Computed values

formula  symmetry  case  theory  energy of cleavage [J/m²]
LuH2Br  R-3m  sheet, 1 layer  BEEF-vdW  0.19
2H-S2Sn  P-3m1, #164  2D slab, 2-layer-thick film  r2SCAN+rVV10  0.28
CaOBr  C2/m  sheet, 1 layer  MACE-MPA-0+D3(BJ) (machine-learned potential)  0.17
Mo2S10W3  Cm, #8  2D slab, 2-layer-thick film  r2SCAN+D3(BJ)  0.48
Se2Te  R-3m, #166  2D slab, 2-layer-thick film  r2SCAN+D3(BJ)  0.35
Hf2Se8TiZr  P2, #3  2D slab, 1-layer  HSE06+D3  0.26
Ca2CdI6  C2/m  sheet, 1 layer  PET-MAD-S 1.6+D3(BJ) (machine-learned potential)  0.19
Mg2Al2Se5  P-3m1  sheet, 1 layer  HSE06+D3  0.19
GeSnTe3  P-31m, #162  2D slab, 3-layer-thick film  BEEF-vdW  0.22
BrHSZr  R3m, #160  2D slab, 4-layer-thick film  r2SCAN+D3(BJ)  0.61
Se4SnTa  C2/m, #12  2D slab, 3-layer-thick film  r2SCAN+D3(BJ)  0.38
TiSTe  R-3m  sheet, 3 layers  r2SCAN+D3(BJ)  0.41
BrPoRh  C2/m, #12  2D slab, 1-layer  rVV10  0.46
BSe  P-3m1, #164  2D slab, 3-layer-thick film  PET-MAD-S 1.6+D3(BJ) (machine-learned potential)  0.37
V2CS2  P-3m1  sheet, 1 layer  r2SCAN+D3(BJ)  0.54
Ga3In3SSe5  Cm, #8  2D slab, 2-layer-thick film  r2SCAN+rVV10  0.26
NbSn2S4Se2  C2/m  sheet, 1 layer  rVV10  0.38
SbSe2  R-3m, #166  2D slab, 1-layer  rVV10  0.44
BiHfTe  R-3m, #166  2D slab, 3-layer-thick film  r2SCAN+D3(BJ)  0.44
I6In2Zr  R-3, #148  2D slab, 3-layer-thick film  rVV10  0.29
CF2Sc2  R-3m, #166  2D slab, 1-layer  rev-vdW-DF2  0.21
IRhSe  P21/m, #11  2D slab, 2-layer-thick film  SevenNet-0+D3(BJ) (machine-learned potential)  0.38
S3SeZr2  Pmn21, #31  2D slab, 1-layer  PET-MAD-S 1.6+D3(BJ) (machine-learned potential)  0.33
ClSbTe  P3m1, #156  2D slab, 2-layer-thick film  r2SCAN+D3(BJ)  0.38